First-principles data

shorted MIM capacitor with a wurtzite Al0.67Sc0.33N(0001) dielectric and Pt(111) electrodes, 8 cation planes thick, ordered alloy with zigzag chains of the rarer cation, fcc Pt strained to fit the film, abrupt single-domain model, polarized from bottom to top, with one added H atom in the layer of cation plane 2 from the bottom, one per 55 Å², neutral cell, planes counted from the interface that the polarization points away from
functional: r²SCAN+rVV10
remark: not checked against measurements
defect-induced band shift relative to the Fermi level in cation plane 7: -0.12 eV
defect-induced band shift relative to the Fermi level in cation plane 8: -0.06 eV